Calculated properties

Calculations on the hydrogen interstitial in Zn₁₁Ca [I4₁/amd, no. 141] with DFT (r2SCAN) yield a binding energy of an extra hydrogen atom to the host lattice of -0.65 eV, an excess volume of the cell with one added H atom over the pristine cell of 4.6 Å³ and a total magnetic moment of the cell with one extra H atom relative to the pristine cell of 0.00 μ_B.